r2SCAN meta-GGA gives As1 Cl1 O2 Pb1 (space group P212121) an E(VB) − E(VB−1) of 0.00 eV.
r2SCAN meta-GGA gives Nd1 Ni2 P2 (space group I4/mmm) an occupation n_5d per Nd atom of 2.5, an occupation n_3d per Ni atom of 8.9, an occupied Ni 3d band center relative to the Fermi level of -2.38 eV, an occupation n_3p per P atom of 3.7 and an occupied P 3p band center relative to the Fermi level of -4.94 eV.